DFT results

Ti2GaC MAX phase (P63/mmc), (11-20) surface, 4.6 Å film; DFT-r2SCAN; electron work function 3.7 eV
Ta₄Rh, film, in (110) orientation,, parent-cubic {310} orientation, thickness of about 10 Å, with replacement of the outermost tantalum by niobium; DFT-HSE06; electron work function 3.8 eV
(100)-oriented SrIrBN surface (P4/nmm), film thickness 13.1 Å; DFT-PBEsol; surface energy per unit area 1.7 J/m²
(101)-oriented Sc₃CoCu₂ surface (P4/mmm), film thickness 9.0 Å; DFT (LDA); electron work function 3.6 eV
(112̄0)-oriented MgPb₂Sn₂S₅ surface (R3m), film thickness 4.0 Å; r2SCAN+SOC; computed E_g 1.9 eV
(100)-oriented Co₄Ni surface (C2/m), film thickness 10.6 Å; DFT-PBEsol; average DOS within approximately ±0.2 eV of the Fermi level 1.142 states/eV per atom; DOS spin polarization near E_F -72.79 %; largest local magnetic moment (spin contribution) 1.813 Bohr magnetons
Ir₅Sn₇ (I4mm), In_Sn (site 1 of 3), 1 in every 21 substituted; DFT-r2SCAN; ΔE_sub 0.2 eV
Pt2S3 (R-3m), Rh substituting for Pt (3-fold site), 1 in 12; PBEsol+DMFT; maximum long-time d-shell magnetic moment in the paramagnetic phase 0.083 Bohr magnetons; largest unscreened (instantaneous) d-shell local moment 1.254 Bohr magnetons
Na₂Pb₂S₃ (C2/m); DFT-PBEsol (remark: without LO-TO splitting); maximum zone-center phonon frequency (no LO-TO splitting) 251 1/cm
(010)-oriented Fe₂HfSi₂ surface (Pbcm), film thickness 6.9 Å; DFT-r2SCAN (remark: doubtful); electron work function 4.2 eV
(010)-oriented Pt₅Ni surface (Cmmm), film thickness 11.6 Å; DFT-HSE06; computed E_g 0.0 eV
(001)-oriented In₄Sn surface (P4/nbm), film thickness 13.1 Å; DFT-HSE06 (remark: doubtful: it includes the strain energy of another functional's geometry); surface energy per unit area 0.4 J/m²
Ca4PrB3O10 (Cm); DFT-HSE06; computed energy of the lowest unoccupied state relative to the highest occupied state 5.005 eV; largest local magnetic moment (spin contribution) 1.901 Bohr magnetons
Ta₆Mo₃W₂Co (Immm); DFT-PBEsol; mean atomic volume 16 Å^3/atom
Nb4SnAuC2 (C2/m); DFT-PBEsol; computed E_g 0.0 eV
AgMnSnSe4 (Imma), neutral Sn interstitial, 28-atom cell, from the pure elements; DFT-r2SCAN (remark: doubtful: it includes the strain energy of another functional's geometry); formation energy -0.2 eV